Simulation summary

When Ta on Ga's site in InGaZnO4 (P2/m) (Ga and Zn ordered in rows, charge +2, atom: O with 1 Ta at 1.85 Å and 2 Zn at 2.03 Å, 1.9 Å from the defect) is calculated with DFT (r2SCAN), the O Bader charge q (ground state) is -1.21 e and the change in O Bader charge relative to the perfect crystal is 0.09 e.
When a surface O atom (bonded to 2 H and Zr; donating an H bond to O; 0.9 Å above the adsorbate-free surface's top heavy atom) beside reacted acetic acid (split into C2H3O2 (on Zr) and H (on O)) on surface-hydroxylated m-ZrO$_2$($\bar{1}$11) (4.5 OH_br/nm²) (adsorbed at a surface density of 0.75 × 10¹⁴ per cm²) is calculated with r2SCAN on r2SCAN+rVV10 geometries (remark: other products may be lower), the ground-state QTAIM charge of O is -1.33 e and the Q$_{Bader}$ of O (final state, incl. core-hole charge) is -1.00 e.
We ran DFT (r2SCAN) on the zirconium-oxygen pair (Zr$_{Hf}$–O$_{i}$) in baddeleyite-type HfO$_2$ (charge 0, on the O site with 3 Hf at 2.04 to 2.14 Å, atom: O with 1 O at 1.49 Å, 1 Zr at 2.19 Å and 2 Hf at 2.27 to 2.43 Å, part of the defect) and found that its O Bader charge q (ground state) is -0.71 e.
We ran r2SCAN on r2SCAN+rVV10 geometries on a surface O atom (bonded to 3 Mo; level with the surface's top heavy atom; one of 8 alike) of Mo(110), with half a layer of O in threefold hollows (2×1) and found that its ground-state QTAIM charge of O is -1.08 e and its Q$_{Bader}$ of O (final state, incl. core-hole charge) is -0.75 e.
We ran r2SCAN on r2SCAN+rVV10 geometries on a surface O atom (bonded to 4 La; 1.1 Å below the adsorbate-free surface's top heavy atom) beside reacted acetic acid (split into C2H3O2 (on La) and H (on O)) on bare hexagonal La2O3(0001) (coverage 0.83 per nm²) (remark: other products may be lower; a little less sure, as it converged slowly) and found that its Q$_{Bader}$ of O (final state, incl. core-hole charge) is -0.84 e.
When a surface O atom (bonded to Si, and to Ru of the adsorbate; accepting an H bond from O; 0.5 Å below the adsorbate-free surface's top heavy atom) beside the adsorbed product of the step O-H* + Ru(EtCp)(dmpd) → O-Ru(EtCp)* + Hdmpd (dmpd = 2,4-dimethylpentadienyl) on (101) surface of α-cristobalite SiO$_2$ with a single-silanol density of 4.9 nm⁻² (adsorbed at a surface density of 0.61 × 10¹⁴ per cm²) is calculated with r2SCAN on r2SCAN+rVV10 geometries (remark: the product may have lower forms), the ground-state QTAIM charge of O is -1.46 e and the Q$_{Bader}$ of O (final state, incl. core-hole charge) is -0.85 e.
We ran DFT (r2SCAN) on Sc on Hf's site in HfZrO4 (Pc) (polar orthorhombic phase, Hf and Zr in alternate (001) planes, charge -1, atom: O with 2 Zr at 2.10 to 2.24 Å, 1 Hf at 2.19 Å and 1 Sc at 2.19 Å, 2.2 Å from the defect) and found that its O Bader charge q (ground state) is -1.35 e and its change in O Bader charge relative to the perfect crystal is -0.01 e.
When an O atom (bonded to Al and 2 Ru of the surface) of reacted RuO4 (split into O2Ru (on Al and Ru) and 2 × O (on Al and Ru)) on bare RuAl(110) surface (adsorbed at a surface density of 1.00 × 10¹⁴ per cm²) is calculated with r2SCAN on r2SCAN+rVV10 geometries (remark: other products may be lower), the ground-state QTAIM charge of O is -1.16 e, the Q$_{Bader}$ of O (final state, incl. core-hole charge) is -0.80 e and the screening electrons gained by the adsorbate with the core hole (Bader count, which overstates charge transfer) is 0.65.
When oxygen hopping between interstitial positions in AlMo$_3$ (Pm$\bar{3}$n) (at the top of the highest barrier on the 3D diffusion pathway, 4 Mo and 1 Al neighboring O) is calculated with DFT (r2SCAN), the q$_{Bader}$(O) is -1.32 e and the O Bader volume is 8.5 Å^3.
When a surface O atom (bonded to H and Al, and to Nb of the adsorbate; 0.5 Å below the adsorbate-free surface's top heavy atom) beside intact adsorbed NbCl5 on amorphous Al2O3 with 7.2 OH per nm² (coverage 0.90 per nm²) is calculated with r2SCAN on r2SCAN+rVV10 geometries (remark: one small patch, and a learned potential made the glass; the surface is metastable, as it has a lower form), the ground-state QTAIM charge of O is -1.41 e and the Q$_{Bader}$ of O (final state, incl. core-hole charge) is -0.90 e.
When a vacancy of O in Cu2O (Pn-3m) (charge 0, atom: O with 4 Cu at 1.85 to 1.94 Å, 3.4 Å from the defect) is calculated with DFT (r2SCAN) (remark: the vacancy's electrons may be shared out unevenly), the O Bader charge q (ground state) is -1.11 e and the change in O Bader charge relative to the perfect crystal is -0.01 e.
We ran r2SCAN on r2SCAN+rVV10 geometries on a surface O atom (bonded to 3 Ge; 1.8 Å below the surface's top heavy atom; one of 12 alike) of fluorinated rutile-type GeO$_2$(110) with 5.6 F/nm² in on-top sites and 5.6 F/nm² in bridge sites and found that its ground-state QTAIM charge of O is -1.27 e and its Q$_{Bader}$ of O (final state, incl. core-hole charge) is -0.77 e.
We ran r2SCAN on r2SCAN+rVV10 geometries on an O atom (bonded to C; O-C 1.14 Å; one of 2 alike) of intact adsorbed W(CO)6 on bare MgO(100) surface (adsorbed at a surface density of 0.71 × 10¹⁴ per cm²) and found that its ground-state QTAIM charge of O is -1.14 e, its Q$_{Bader}$ of O (final state, incl. core-hole charge) is -0.68 e and its screening electrons gained by the adsorbate with the core hole (Bader count, which overstates charge transfer) is 0.15.
When an O atom (bonded to 2 Si of the surface) of reacted MoO2Cl2 (split into Cl2MoO (on N) and O (on Si)) on (2×1)-reconstructed Si(100) surface with one Si–NH$_2$ and one Si–H per dimer, all Si–NH$_2$ on the same side of the row (adsorbed at a surface density of 0.85 × 10¹⁴ per cm²) is calculated with r2SCAN on r2SCAN+rVV10 geometries (remark: other products may be lower), the ground-state QTAIM charge of O is -1.64 e, the Q$_{Bader}$ of O (final state, incl. core-hole charge) is -0.98 e and the screening electrons gained by the adsorbate with the core hole (Bader count, which overstates charge transfer) is 0.20.
When the aluminum-hydrogen pair (Al$_{Ga}$–H$_{i}$) in β-Ga$_2$O$_3$ (charge +1, on the Ga site with 6 O at 1.94 to 2.08 Å, atom: O with 1 H at 0.98 Å and 3 Ga at 1.94 to 2.14 Å, 1.0 Å from the defect) is calculated with DFT (r2SCAN), the O Bader charge q (ground state) is -1.31 e and the change in O Bader charge relative to the perfect crystal is -0.01 e.
We ran RPBE on oxygen hopping between interstitial positions in Co (Fm$\bar{3}$m) (FM, at the highest saddle point for 3D diffusion, O coordinated by 4 Co) and found that its q$_{Bader}$(O) is -1.00 e, its O Bader volume is 8.1 Å^3, its O site moment, m(O) is 0.19 μB and its Δμ$_{tot}$ relative to the defect-free crystal is -0.2 μB.
When Si on In's site next to Si on In's site in bixbyite In2O3 (Ia-3) (charge +2, on the In site with 6 O at 2.13 to 2.23 Å) is calculated with DFT (r2SCAN), the mean Bader charge on 2 O atoms at 3.4 Å from the defect centre is -1.48 e, the Bader effective charge of an individual O atom at a distance of 3.5 Å from the defect center is -1.26 e, the Bader effective charge of an individual In atom at a distance of 4.1 Å from the defect center is 1.92 e, the Bader effective charge of an individual O atom at a distance of 4.3 Å from the defect center is -1.26 e, the Bader effective charge of an individual In atom at a distance of 4.3 Å from the defect center is 1.92 e and the Bader effective charge of an individual In atom at a distance of 4.5 Å from the defect center is 1.94 e.
We ran r2SCAN on r2SCAN+rVV10 geometries on an O atom (in ClMoO2; bonded to Mo) of the adsorbed product of the step MoO2Cl2 → MoO2Cl* + Cl* on bare GaN(10$\bar{1}$0) surface (adsorbed at a surface density of 1.01 × 10¹⁴ per cm²) (remark: the product may have lower forms; less sure, as electrons probably drifted into a level that the hole pulls down) and found that its Q$_{Bader}$ of O (final state, incl. core-hole charge) is -0.48 e and its screening electrons gained by the adsorbate with the core hole (Bader count, which overstates charge transfer) is 0.55.
When an O atom (bonded to C; one of 3 alike) of intact adsorbed Mo(CO)6 on adsorbate-free W (110) facet (adsorbed at a surface density of 0.88 × 10¹⁴ per cm²) is calculated with r2SCAN on r2SCAN+rVV10 geometries (remark: at best metastable, as a reacted form is lower; a charge-transfer final state, so the main line may lie higher), the Q$_{Bader}$ of O (final state, incl. core-hole charge) is -0.72 e and the screening electrons gained by the adsorbate with the core hole (Bader count, which overstates charge transfer) is 0.91.
We ran DFT (r2SCAN) on an O atom (bonded to 3 Hf at 2.04 to 2.16 Å; 4.8 Å into the amorphous HfO2 from the electrode's outer plane) in a stack of amorphous HfO$_2$ film between (111)-oriented platinum electrodes (remark: one small model of the interface; the stack has a lower, rebuilt form) and found that its ground-state QTAIM charge of O is -1.35 e and its screening charge (electrons gained) on the core-hole atom in bands within roughly 1 eV of E$_F$ is 0.00.
We ran r2SCAN on r2SCAN+rVV10 geometries on a surface O atom (bonded to H and Al, and to Hf of the adsorbate; donating an H bond to O; level with the adsorbate-free surface's top heavy atom; one of 3 alike) beside reacted HfCl4 (split into Cl3Hf (on O) and Cl (with no bond to the surface)) on AlN(0001) with 75% OH and 25% H$_2$O on the top-layer Al sites (adsorbed at a surface density of 1.00 × 10¹⁴ per cm²) (remark: the slab has an unscreened polarization field; the surface is metastable, as it has a lower form; other products may be lower) and found that its ground-state QTAIM charge of O is -1.49 e, its Q$_{Bader}$ of O (final state, incl. core-hole charge) is -0.90 e and its full span of initial-state O 1s XPS shifts within the set of like atoms (highest − lowest) is 0.14 eV.
When an O atom (bonded to 2 Zr at 1.94 to 2.02 Å with an angle of 110°; 3.8 Å into the amorphous ZrO2 from the electrode's outer plane) in a stack of amorphous ZrO2 between TiN(001) electrodes is calculated with DFT (r2SCAN) (remark: one small model of the interface; the stack has a lower, rebuilt form), the ground-state QTAIM charge of O is -1.23 e and the screening charge (electrons gained) on the core-hole atom in bands within roughly 1 eV of E$_F$ is 0.00.
When molybdenum incorporated on the zinc sublattice (MoZn) in wurtzite ZnO (P6$_3$mc) (charge +4, atom: O with 1 Mo at 1.81 Å and 2 Zn at 2.17 Å, 1.8 Å from the defect) is calculated with DFT (r2SCAN), the O Bader charge q (ground state) is -1.08 e and the change in O Bader charge relative to the perfect crystal is 0.19 e.